Calculated properties

We ran r2SCAN meta-GGA on monoclinic Al₃FeO₆ (Pm) and found that its net moment is 0.00 μB/atom.
In the lab, As2O3 (P21/c) shows a formation enthalpy of -313 kcal/mol for As4O6 (monoclinic, 298 K). We ran r2SCAN+D4 on claudetite II (As2O3) (P21/c) and found that its energy of formation is -1.27 eV/atom.